BEEF-vdW run on Ag₃TlZrS₄ (space group #215), on the lattice of Ag3TlTiS4 finished: directionally averaged hole effective mass (harmonic mean) = 0.859 mₑ, c11 = 58.06 GPa, c12 = 26.85 GPa, c44 = -1.38 GPa
HISS run on Au7AgCuSn3 (space group Imm2), +2.4% uniaxial strain along [010], other dimensions held finished: theoretical E_gap = 0.00 eV
r2SCAN run on Ru₃Pt₂Ag (space group #8), +1% biaxial strain in the (001) plane finished: mean density of states in a window of roughly ±0.2 eV centred on E_F = 1.128 states/eV per atom, energy relative to the unstrained structure = 4.281 meV atom⁻¹, mean biaxial stress (tension positive) = 4.513 GPa
r2SCAN run on HfZr₆In (space group #38), -1.6% uniaxial strain along [001] finished: mean atomic volume = 22.7 Å3/atom
SevenNet-l3i5 (machine-learned potential) run on Hf3C2Sb (space group P63/mmc), -1.5% biaxial strain in the (0001) plane finished: mean atomic volume = 15.7 Å3/atom
PBEsol run on HfMnIrSn (space group #216) finished: minimum optical phonon frequency ω_min at the Γ point (imaginary modes negative) = 156.5 cm^-1
mBJ run on Sr₂LaTaO₆ (space group #148), on the lattice of Ca2LaTaO6 finished: average electron effective mass = 1.35 mₑ
PBEsol run on Co2Ag2Ru3 (space group Cm) finished: net spin moment = 0.47 μB/atom